Calculated properties

V_O–N pair near the monoclinic HfO<sub>2</sub>(001)/amorphous SiO<sub>2</sub> heterointerface, distance from interface 1 into the amorphous SiO<sub>2</sub>: 0.6 Å by r²SCAN (remark: one site in one model; the defect moves or rebonds away from this site; includes a wider rearrangement of the stack; not checked against measurements) → binding energy (positive if bound) relative to a free N atom (charge +1 before and after) 4.62 eV